DFT results

crystal; symmetry; method; remark; E_f [eV atom⁻¹]; expt.
AgLiCdSiSe4; I-4; DFT (PBEsol); -; -0.55; -
BeZnTeS; Cm; PET-OMat-S (machine-learned potential); -; -0.58; -
SnGe3Si3; R3m; hybrid DFT (HSE06); -; 0.07; -
Ba3Ag8; Immm; PET-OMat-S (machine-learned potential); -; -0.23; -
TiBi; P4/nmm; PET-MAD-S 1.6 (machine-learned potential); doubtful: it includes the strain energy of another functional's geometry; -0.18; -
La3Y2LuO9; P3m1; r2SCAN+D3(BJ)-ATM; doubtful: it includes the strain energy of another functional's geometry; -3.51; -
Cu2SiSSe2; Cmc21; DFT (r2SCAN); -; -0.41; -
wadsleyite (magnesium orthosilicate); -; MACE-MPA-0 (machine-learned potential); -; -2.91; formation enthalpy -3.1715 eV/atom (β, 298 K)